Computed values

CCSD(T) with measured sublimation enthalpies run on reaction MoOCl4(g) + 4/3 Al(CH3)3(g) → Mo(s) + 4/3 AlCl3(g) + CO(g) + 3/2 H2(g) + 3 CH3(g) finished: reaction enthalpy at 298 K = 1.55 eV
ωB97M(2) with measured sublimation enthalpies run on RhH(PF₃)₄(g) + 2 H₂O₂(g) → Rh(s) + 4 POF₃(g) + (5/2) H₂(g) (remark: the same calculation in ωB97M-V missed its lab check) finished: reaction enthalpy at 298 K = -7.08 eV
CCSD(T) with measured sublimation enthalpies run on the reaction RuCl2(CO)3(g) + H2O(g) → Ru(s) + 3 CO(g) + 1/2 O2(g) + 2 HCl(g) finished: reaction enthalpy at 298 K = 3.47 eV